DFT results

CsRbI2 [P-3m1] by PBEsol => m_h* (harmonic average over directions) 1.143 m_0, isotropic shear modulus μ (Hill approximation) 4.36 GPa, E_Hill 11.47 GPa, C11 13.22 GPa, C12 8.50 GPa
Bi₃SbTe₆ [R3m], under biaxial strain of -2.4% in the (0001) plane by PBE+D3 => average electron effective mass 0.09 m_0